DFT results

crystal; space group; system; theory; remark; formation energy [eV/atom]; experimental value
CuLiH2; P4/mmm; -; GGA-PBE; -; -0.10; -
RuTiBa2O6; P4/mmm; -; MACE-MPA-0 (machine-learned potential); -; -2.55; -
Hg2PCl; R3m; -; GGA-PBE; -; -0.15; -
GeSc2Se2Te2; Imm2; -; optB88-vdW; -; -1.03; -
NaCl-type lithium fluoride; -; -; GGA-PBE; -; -2.96; formation enthalpy = -146.3 kcal/mol, or -3.172 eV/atom (rock-salt)
Sr2ZrNbO6; P4/mmm; started as P4mm; AM05; -; -3.22; -
B6Al2P7As; P3m1; -; GGA-PBEsol; -; -0.20; -
Ga3P2Bi; I-4m2; -; r²SCAN; -; -0.25; -
WSr2O5; Pnma; -; GGA-PBEsol; doubtful: it includes the strain energy of another functional's geometry; -2.78; -
Zn2CoTi; P4/mmm; -; SevenNet-0 (machine-learned potential); -; -0.16; -
Fe2CrB3; Amm2; -; WC; doubtful: it includes the strain energy of another functional's geometry; -0.47; -
ScB5N6; R32; -; LDA; doubtful: it includes the strain energy of another functional's geometry; -1.26; -